Computed values

Within r2SCAN+rVV10, C9H8CuN4O3 (space group P-1) is found to have a nearest-neighbour bond length d(O–H) of 0.98 Å, a nearest-neighbour bond length d(C–H) of 1.08 Å, a NN N–N separation of 1.14 Å, a nearest-neighbour bond length d(C–N) of 1.15 Å, a nearest-neighbour bond length d(C–O) of 1.26 Å and a NN C–C separation of 1.38 Å.
Within r2SCAN+U, Sm3Ti3O8Se2 (space group P2_1/m) is found to have a nearest-neighbour bond length d(Ti–O) of 1.79 Å, a nearest-neighbour bond length d(Sm–O) of 2.29 Å and a nearest-neighbour bond length d(Sm–Se) of 2.99 Å.
Within DFT-r2SCAN, Sr6Y2Ga4O15 (space group C2) is found to have a nearest-neighbour bond length d(Ga–O) of 1.81 Å, a nearest-neighbour bond length d(Y–O) of 2.20 Å and a nearest-neighbour bond length d(Sr–O) of 2.37 Å.
Ca2CuAu6 (space group P-3m1) was studied in DFT-r2SCAN, where its nearest-neighbour bond length d(Cu–Au) equals 2.58 Å and its nearest-neighbour bond length d(Ca–Au) equals 3.08 Å.